Computed values

Compound, Space group, Functional, Result
MnFeAlS4, No. 91, DFT-r2SCAN, Curie point 497 K; T_ord (mean field) 738 K; θ_CW -998 K; magnon bandwidth W 96 meV
Ba3Ge2P4, No. 15, r2SCAN+rVV10, C46 -0.6 GPa